First-principles data

formula  system  functional  remark  formation energy of the defect in the 0 charge state [eV]
an interstitial N2 molecule in amorphous InGaZnO4 of low density (5.24 g/cm³)  at a site beside a void where it rests at charge 0 as an N2 molecule, with N bonded to Zn at 2.26 Å, and N bonded to no metal, Fermi level at the conduction band minimum, against N2 gas  HSE  a learned potential made the glass; not checked against measurements; without dispersion; one site in one model  0.21